Simulation summary

KHC3O2 (space group No. 14); DFT-r2SCAN; ε∞: 2.81; ε_ion: 2.14; index of refraction: 1.68; birefringence δ: 0.239; sub-bandgap reflectance: 0.064; electronic part of the polarisability (αel): 8.04 Å³ per formula unit
Ga2Te2S (space group No. 44); DFT-r2SCAN; powder d_eff: 50.9 pm/V; max. d_SHG (all polarizations parallel): 74.5 pm/V; Miller's rule coefficient Δ: 0.152 pm/V
PdSeO3 (space group No. 11), temperature: 300 K; r2SCAN+rVV10; force from third-order IFCs as % of that from second-order IFCs at classical thermal displacements: 15; 100 × τ_4ph⁻¹/τ_total⁻¹ for heat-carrying modes: 7; percentage contribution of tunneling to thermal conductivity: 1
HgAl2S4 (space group No. 227); DFT-r2SCAN; mean on-site force constant Φii of Hg: 87 N/m; mean on-site force constant Φii of Al: 132 N/m; mean on-site force constant Φii of S: 150 N/m
BaNb4O11 (space group P6322); DFT-r2SCAN; shortest Nb–O distance: 1.96 angstrom; shortest Ba–O distance: 2.61 angstrom
Ba2SrY2Cu2PtO10 (space group No. 12), temperature: 600 K; DFT-r2SCAN; lattice contribution to the thermal conductivity: 2.1 W/(m K); lattice thermal conductivity κ_pure of isotopically pure material: 2.1 W/(m K); polycrystalline lattice thermal conductivity (100 nm grain size): 1.8 W/(m K); lattice component of thermal diffusivity: 0.75 mm²/s; volumetric specific heat at constant volume: 2.80 MJ/(m³ K); specific-heat-weighted anharmonic phonon linewidth in percent of frequency: 4.6
GeSbTe3 (space group R-3); r2SCAN+rVV10; average frequency weighted by the Ge partial VDOS: 183 cm-1; average frequency weighted by the Sb partial VDOS: 90 cm-1; average frequency weighted by the Te partial VDOS: 91 cm-1
LaMgAg (space group No. 189); DFT-r2SCAN; highest phonon energy ħω_max: 29 meV